Simulation summary

Q: What does r²SCAN+U+rVV10 fit to orders, mean field give for Li3Ni4O7 (space group R3)?
A: The mean-field Curie temperature by the fit to orders is 351 K.

Q: What does r²SCAN+rVV10 fit to orders, mean field give for Mn$_2$FeSbO$_6$ (space group R3, rhombohedral) (transition: Curie)?
A: The mean-field Curie temperature by the fit to orders is 735 K.